DFT results

formula	space group	functional	result
C15H16N2O3	P-1	r2SCAN+rVV10	mean C Bader volume 10.1 Å3; mean H Bader volume 5.4 Å3; mean O Bader volume 15.6 Å3; mean N Bader volume 15.8 Å3
Sr2Pd3InAs4	P-4m2	DFT-r2SCAN	mean Sr Bader volume 18.8 Å3; mean Pd Bader volume 20.8 Å3; mean In Bader volume 20.5 Å3; mean As Bader volume 22.8 Å3
Ce3FeInS7	P63	DFT-r2SCAN	mean Ce Bader volume 20.1 Å3; mean Fe Bader volume 11.1 Å3; mean In Bader volume 17.2 Å3; mean S Bader volume 27.0 Å3
Y4NiTe3	Cmmm	r2SCAN+rVV10	mean Y Bader volume 17.1 Å3; mean Ni Bader volume 32.0 Å3; mean Te Bader volume 40.3 Å3
Sc8SiSe4S3	R-3m	DFT-r2SCAN	mean Sc Bader volume 11.2 Å3; mean Si Bader volume 28.6 Å3; mean Se Bader volume 29.0 Å3; mean S Bader volume 25.4 Å3
RbTlCoBr4	P21/m	r2SCAN+U+rVV10	mean Rb Bader volume 27.9 Å3; mean Tl Bader volume 33.1 Å3; mean Co Bader volume 13.6 Å3; mean Br Bader volume 38.8 Å3
MoPt	Pmma	DFT-r2SCAN	mean Mo Bader volume 13.1 Å3; mean Pt Bader volume 17.2 Å3
Nb2Mn3Fe	P63/mmc	DFT-r2SCAN	mean Nb Bader volume 15.3 Å3; mean Mn Bader volume 13.0 Å3; mean Fe Bader volume 13.7 Å3
BaCa2Ga2	I4/mmm	DFT-r2SCAN	mean Ba Bader volume 33.9 Å3; mean Ca Bader volume 18.6 Å3; mean Ga Bader volume 46.3 Å3
CuScS2	C2/m	DFT-r2SCAN	mean Cu Bader volume 13.8 Å3; mean Sc Bader volume 10.1 Å3; mean S Bader volume 25.8 Å3
Cu15Ge4	I-43d	DFT-r2SCAN	mean Cu Bader volume 11.7 Å3; mean Ge Bader volume 14.6 Å3
Sc4NiAl3	P4/mmm	DFT-r2SCAN	mean Sc Bader volume 12.1 Å3; mean Ni Bader volume 22.1 Å3; mean Al Bader volume 25.3 Å3
CaMg3Pt2	C2/m	DFT-r2SCAN	mean Ca Bader volume 15.1 Å3; mean Mg Bader volume 7.0 Å3; mean Pt Bader volume 43.8 Å3
KIrPtGe2	I-4m2	DFT-r2SCAN	mean K Bader volume 21.1 Å3; mean Ir Bader volume 22.3 Å3; mean Pt Bader volume 22.2 Å3; mean Ge Bader volume 23.0 Å3
Mg5AgGa6	Immm	DFT-r2SCAN	mean Mg Bader volume 6.5 Å3; mean Ag Bader volume 22.6 Å3; mean Ga Bader volume 27.0 Å3
SrFeAl3	Pm-3m	DFT-r2SCAN	mean Sr Bader volume 18.9 Å3; mean Fe Bader volume 35.8 Å3; mean Al Bader volume 14.7 Å3
CoNi2	C2/m	DFT-r2SCAN	mean Co Bader volume 10.4 Å3; mean Ni Bader volume 10.6 Å3
K3VF6	C2/m	r2SCAN+U	mean K Bader volume 19.7 Å3; mean V Bader volume 7.7 Å3; mean F Bader volume 16.4 Å3
CaSO4	P6422	DFT-r2SCAN	mean Ca Bader volume 12.0 Å3; mean S Bader volume 3.5 Å3; mean O Bader volume 15.9 Å3
Hf2Pt2CuZn	Ibam	DFT-r2SCAN	mean Hf Bader volume 13.2 Å3; mean Pt Bader volume 24.2 Å3; mean Cu Bader volume 14.0 Å3; mean Zn Bader volume 12.8 Å3
Sr2Ag4InSn3	P-4m2	DFT-r2SCAN	mean Sr Bader volume 20.9 Å3; mean Ag Bader volume 25.0 Å3; mean In Bader volume 25.6 Å3; mean Sn Bader volume 28.8 Å3
Ba2CrF6	P21/c	r2SCAN+U	mean Ba Bader volume 24.0 Å3; mean Cr Bader volume 10.3 Å3; mean F Bader volume 16.2 Å3
Rb3K3NiBr8	R-3m	r2SCAN+U+rVV10	mean Rb Bader volume 28.6 Å3; mean K Bader volume 22.0 Å3; mean Ni Bader volume 12.0 Å3; mean Br Bader volume 42.0 Å3
SrPbTeO6	P-31c	DFT-r2SCAN	mean Sr Bader volume 18.0 Å3; mean Pb Bader volume 14.3 Å3; mean Te Bader volume 8.6 Å3; mean O Bader volume 16.0 Å3
C15H13HgNOS2	Cc	r2SCAN+rVV10	mean N Bader volume 13.7 Å3; mean H Bader volume 6.4 Å3; mean Hg Bader volume 25.9 Å3; mean C Bader volume 10.6 Å3; mean O Bader volume 17.7 Å3; mean S Bader volume 24.4 Å3
Rb2ZrCl2F4	C2/m	DFT-r2SCAN	mean Rb Bader volume 27.0 Å3; mean Zr Bader volume 10.4 Å3; mean Cl Bader volume 33.8 Å3; mean F Bader volume 17.6 Å3
La5Al2Sb	I4/mcm	DFT-r2SCAN	mean La Bader volume 28.9 Å3; mean Al Bader volume 33.2 Å3; mean Sb Bader volume 41.8 Å3
Zr5Ni2Ir	I4/mcm	DFT-r2SCAN	mean Zr Bader volume 16.0 Å3; mean Ni Bader volume 19.3 Å3; mean Ir Bader volume 30.5 Å3
RhPtZn	Cm	DFT-r2SCAN	mean Rh Bader volume 14.7 Å3; mean Pt Bader volume 17.1 Å3; mean Zn Bader volume 10.7 Å3
YCu6Au6	Immm	DFT-r2SCAN	mean Y Bader volume 14.2 Å3; mean Cu Bader volume 11.5 Å3; mean Au Bader volume 19.9 Å3
ordered SrTe0.5S0.5	P4/mmm	r2SCAN+rVV10	mean Sr Bader volume 20.0 Å3; mean Te Bader volume 48.5 Å3; mean S Bader volume 41.2 Å3
Co3Sb(PO4)4	Pm	r2SCAN+U	mean Co Bader volume 9.1 Å3; mean Sb Bader volume 9.3 Å3; mean P Bader volume 2.8 Å3; mean O Bader volume 14.2 Å3